Computed values

When a neutral Zn vacancy (site 1 of 5) in TiAg3Zn12 (space group P4/mmm) (32-atom cell) is calculated with r2SCAN, the density of states within about 0.4 eV of the Fermi level is 0.326 states/eV per atom.
We ran r2SCAN-L on Hf$_2$Pt$_9$Pd (space group P4/mmm, #123) (remark: doubtful) and found that its density of states within about 0.4 eV of the Fermi level is 0.813 states/eV per atom.
When Ta$_4$CrCo$_7$ (space group P2/m, #10) (far configuration) is calculated with HSE06 (remark: doubtful: the cells may be in different spin or electronic states, so their differences needn't come from the stated change), the density of states within about 0.4 eV of the Fermi level is 0.664 states/eV per atom.
We ran PBEsol+SOC on substitutional vanadium in face-centered cubic rhodium (12.5% V-doped) and found that its density of states within about 0.4 eV of the Fermi level is 1.095 states/eV per atom.
When a neutral Ga$_{Eu}$ center in EuGa$_4$ (space group I4/mmm, #139) (25-site supercell) is calculated with r2SCAN (remark: doubtful), the density of states within about 0.4 eV of the Fermi level is 0.618 states/eV per atom.
We ran BEEF-vdW on WC-type niobium nitride and found that its density of states within about 0.4 eV of the Fermi level is 0.155 states/eV per atom.
We ran LDA on Sc2Mo2BC2 (space group P1) and found that its density of states within about 0.4 eV of the Fermi level is 0.488 states/eV per atom.
We ran vdW-DF-cx on HfCoAl$_5$ (space group P4/mmm, #123) and found that its density of states within about 0.4 eV of the Fermi level is 0.345 states/eV per atom.
We ran PBEsol on a neutral Zr-on-Zn antisite (site 1 of 4) in HfZr3Zn8 (space group P3m1) (36-atom cell) and found that its density of states within about 0.4 eV of the Fermi level is 0.881 states/eV per atom.
When Ti$_4$Rh$_2$Pt$_2$CuAg$_3$Al$_4$ (space group I$\bar{4}$2m, #121) is calculated with HSE06, the density of states within about 0.4 eV of the Fermi level is 0.443 states/eV per atom and the energy of mixing from Ti2RhPtCu2Al2 and Ti2RhPtAg2Al2 in the P-4m2 structure is 4.158 meV/atom.
We ran HSE06 on a neutral La$_{Ca}$ center (site 1 of 2) in Ca$_3$Mg$_4$La (space group P4/mmm, #123) (32-site supercell) and found that its density of states within about 0.4 eV of the Fermi level is 0.770 states/eV per atom.
When a neutral V$_{Sr}$ center (next to 4 Sn and 12 Zn) in Sr$_2$Zn$_5$Sn$_3$ (space group P4mm, #99) (30-site supercell) is calculated with PBEsol, the density of states within about 0.4 eV of the Fermi level is 0.309 states/eV per atom.
We ran r2SCAN on a Pd$_{Al}$ center in 211 MAX phase Nb$_2$AlC (1 out of 8) and found that its density of states within about 0.4 eV of the Fermi level is 0.420 states/eV per atom.
We ran HSE06 on Si substituting for Al (next to 12 Al) in NiAl7 (space group Fm-3m) (1 in 28) and found that its density of states within about 0.4 eV of the Fermi level is 0.344 states/eV per atom.
We ran AM05 on Ni6AuAg3In2 (space group P3m1) and found that its density of states within about 0.4 eV of the Fermi level is 1.076 states/eV per atom.
We ran r2SCAN on a neutral V$_{Rh}$ center (site 2 of 4) in Mg$_3$LaRh$_8$ (space group Cm, #8) (36-site supercell) and found that its density of states within about 0.4 eV of the Fermi level is 0.824 states/eV per atom.
When ZrNi6Al (space group P4/mmm) is calculated with N12, the density of states within about 0.4 eV of the Fermi level is 0.784 states/eV per atom.
We ran r2SCAN+rVV10 on a neutral Pd-on-Ni antisite (4-fold site) in La2PdNi3As4 (space group P-4m2) (30-atom cell) and found that its density of states within about 0.4 eV of the Fermi level is 0.442 states/eV per atom.
When a neutral V$_{Se}$ center in La$_3$PSe$_2$ (space group P$\bar{3}$m1, #164) (24-site supercell) is calculated with revTPSS, the density of states within about 0.4 eV of the Fermi level is 0.563 states/eV per atom.
We ran HSE06 on a neutral C$_{Ni}$ center in Ca$_2$NiAgC (space group P4/mmm, #123) (30-site supercell) and found that its density of states within about 0.4 eV of the Fermi level is 0.307 states/eV per atom.
We ran r2SCAN on a neutral V$_{Ca}$ center in CaYNi$_2$As$_2$ (space group P$\bar{3}$m1, #164) (24-site supercell) and found that its density of states within about 0.4 eV of the Fermi level is 0.668 states/eV per atom.
We ran r2SCAN on Sc$_5$PtPd$_2$ (space group Fmmm, #69) and found that its density of states within about 0.4 eV of the Fermi level is 1.032 states/eV per atom.
When PtCuAl$_6$ (space group Pmmm, #47) is calculated with MS2 (remark: doubtful), the density of states within about 0.4 eV of the Fermi level is 0.365 states/eV per atom.
When a neutral B$_{i}$ center in Sr$_3$NiAg (space group P$\bar{1}$, #2) (30-site supercell) is calculated with r2SCAN+rVV10, the density of states within about 0.4 eV of the Fermi level is 0.752 states/eV per atom.